O vacancy near the interface of HfO2/SiO2 on Si(001) (model 2), 1.1 Å from the second SiO<sub>2</sub>/HfO<sub>2</sub> interface, numbered 3, into amorphous HfO<sub>2</sub>, 2 Hf + 1 Si bonded by r²SCAN (remark: one site in one model; one charge is only metastable; includes a wider rearrangement of the stack; not converged with the cell's size; a lower structure may be missing; the same calculation in HSE06 missed its lab check) => (+2/+1) charge transition level above the Si VBM 1.34 eV
an O vacancy with added H near the interface of SiO2 on Si(001) (model 3), 0.3 Å into the Si from interface 1 by TASK (remark: one site in one model; a metastable level in HSE06; the same calculation in HSE06 missed its lab check) => (+1/0) charge transition level above the Si VBM 0.62 eV, (0/-1) charge transition level above the Si VBM 0.51 eV
silicon vacancy (V_Si) in the vicinity of the Si(001)-Si<sub>3</sub>N<sub>4</sub> interface, 3.8 Å on the Si side of interface 1, site bonded to 4 Si atoms by r²SCAN (remark: one site in one model; the defect moves or rebonds away from this site; includes a wider rearrangement of the stack; its rebonding leaves an atom further out short of a bond; not converged with the cell's size; the same calculation in HSE06 missed its lab check) => (-1/-2) charge transition level above the Si VBM 0.73 eV
interstitial O near the interfaces of Hf<sub>0.5</sub>Zr<sub>0.5</sub>O<sub>2</sub> over SiO<sub>2</sub> on Si(001), 0.6 Å into Si from interface 1, upper Si(001)/SiO<sub>2</sub> interface, 2 Si bonds at q = 0, 2 Si bonds at q = -2 by HISS (remark: one site in one model; one charge is only metastable; its rebonding leaves an atom further out short of a bond; the defect moves or rebonds away from this site; not converged with the cell's size; its depth differs with its charge; the same calculation in HSE06 missed its lab check) => (0/-1) charge transition level above the Si VBM 2.26 eV, (0/-2) charge transition level above the Si VBM 1.72 eV
H_i close to the Si(001)–Si<sub>2</sub>N<sub>2</sub>O boundary, 5.6 Å deep in the Si from interface 1, bonds to 2 Si at charge +1 vs. 1 Si at charge -1 by HSE (remark: one site in one model; its depth differs with its charge; this method missed its lab check) => (+1/-1) charge transition level above the Si VBM 0.81 eV, energy from the +1/-1 defect level up to the conduction band minimum of silicon 0.32 eV, (+1/-1) charge transition level above the VBM of amorphous Si<sub>2</sub>N<sub>2</sub>O 2.29 eV, trap depth below the conduction band of amorphous Si<sub>2</sub>N<sub>2</sub>O, +1/-1 transition 2.71 eV
V_O–Cl complex near the Si(001)/Al<sub>2</sub>O<sub>3</sub> interface, located 0.2 Å into the amorphous Al<sub>2</sub>O<sub>3</sub> film from interface 1, the upper (001) silicon surface by TASK (remark: one site in one model; a metastable level in HSE06; the same calculation in HSE06 missed its lab check) => (0/-1) charge transition level above the Si VBM 0.58 eV